DFT results

With DD-PBE0 on HSE06 geometries, we obtain for La replacing Hf paired with Mg replacing Hf in hafnia (space group Pca2₁) (charge 0, spin 1/2, about C1 symmetry, nucleus: Hf with 7 O at 2.02 to 2.25 Å, 4.59 Å from the atom with the most spin) (remark: the electron may be partly the host's own) a spin density integrated over the atom's Voronoi cell of 0.002 electrons.